First-principles data

compound, space group, method, length of lattice vector a [Å], c lattice constant [Å], volumetric mass density [g/cm3], mean distance to the closest neighbouring atom [Å], average distance from Ni to its 12 nearest neighbors [Å]
Fe2NiPt3, P4/mmm, r2SCAN meta-GGA, 2.719, 11.07, 15.33, 2.657, 2.666